First-principles data

compound, space group, system, method, result
TiMo7, P4/mmm, -, WC, density of electronic states g(E) within roughly 0.2 eV on either side of the Fermi level 0.524 states/eV per atom
A15 triniobium aluminide, "Pm-3n, no. 223", "-1.5% strain along the [001] axis, no transverse cell relaxation", PBEsol, density of electronic states g(E) within roughly 0.2 eV on either side of the Fermi level 1.444 states/eV per atom; energy relative to the unstrained structure 2.994 meV/atom; uniaxial normal stress (compression negative) -3.953 GPa